Simulation summary

When MoCr(1 1 0) surface in Pm-3m, #221 (film 12.7 angstroms in thickness) is calculated with hybrid DFT (HSE06) (remark: doubtful: it includes the strain energy of another functional's geometry), the surface energy is 3.5 J/m². We ran hybrid DFT (HSE06) on a neutral Ba vacancy in Ba2CuO2F2 in I4/mmm (35-atom cell, from the pure elements) (remark: doubtful: it includes the strain energy of another functional's geometry) and found that its defect formation energy is 6.4 eV. We ran DFT-PBEsol on a neutral Sr vacancy defect in Cs2SrCdCl6 in Fm-3m, #225 (simulation box of 40 atoms) and found that its calculated widest DOS gap near the Fermi level EF is 4.148 eV and its calculated occupied-unoccupied gap is 0.000 eV. When Se substituting for Te in Pt2AuTe3 in P-3m1, #164 (1/18 substitution) is calculated with WC (remark: doubtful: it includes the strain energy of another functional's geometry), the energy of substitution is -0.1 eV. We ran DFT (LDA) on the (001) surface of IrPt in I41/amd (15.5 Å film) and found that its calculated band gap is 0.0 eV. When a (010) thin film of AcLaS4 (≈8-Å-thick layer, indices in the ordered crystal's lattice basis) is calculated with hybrid DFT (HSE06), the valence band maximum below the vacuum level is 4.9 eV. When a neutral O vacancy defect (next to 1 Nb) in VNbMo2O10 in P4mm, #99 (simulation box of 28 atoms) is calculated with DFT (LDA), the mean density of states in a window of roughly ±0.4 eV centred on EF is 0.408 states/eV per atom, the DOS spin polarization near EF is -1.96 %, the cell spin magnetic moment is 0.496 μB and the maximum local spin moment is 0.308 μB. We ran PET-OMat-S (machine-learned potential) on ordered Si0.5Ge0.5(1 0 0) surface in Pnnm, #58 (11.1 Å layer with hydrogen surface passivation) (remark: doubtful: the cell's symmetry or starting geometry may have kept it from a lower structure) and found that its surface energy referenced to the bulk and molecular H2 is 0.421 J/m². We ran hybrid DFT (HSE06) on Hf substituting for Zr (site 1 of 2) in Zr3NbC4 in Cmmm, #65 (1/12 substitution) and found that its mean density of states in a window of roughly ±0.4 eV centred on EF is 0.188 states/eV per atom. We ran DFT-PBEsol on BaPd2GeAs in I4/mmm, #139 and found that its mean density of states in a window of roughly ±0.4 eV centred on EF is 0.471 states/eV per atom. We ran PET-OMat-S (machine-learned potential) on PdNi2B in Cmcm, #63 (remark: without LO-TO splitting) and found that its highest Γ-point phonon frequency is 537 cm^-1. We ran hybrid DFT (HSE06) on ZrTiNbN3 in C2/c, #15 and found that its calculated band gap is 0.0 eV.